Computed values

Within HSE06 on r2SCAN geometries, an O atom (neighbours Zn at 1.90 Å (which has 4 O), Zn at 1.95 Å (3 O), Zn at 2.00 Å (4 O), Zn at 2.09 Å (5 O); 3.51 Å from the defect) at an O vacancy (charge +1; the missing O was bonded to 2 Ga and 1 Zn; nearest metals Ga at 2.3 Å, Zn at 2.7 Å, Ga at 3.2 Å, Ga at 3.3 Å and Zn at 3.5 Å) in non-crystalline InGaZnO₄ (remark: not checked against measurements; a learned potential made the glass; this form is never the stable one in HSE06) is found to have a contact hyperfine parameter for O-17 of -40.0 MHz, a ¹⁷O HFC tensor principal value of least magnitude of -28.0 MHz, an intermediate-magnitude ¹⁷O A-tensor principal component of -28.4 MHz and a ¹⁷O hyperfine principal value (largest in magnitude) of -63.6 MHz.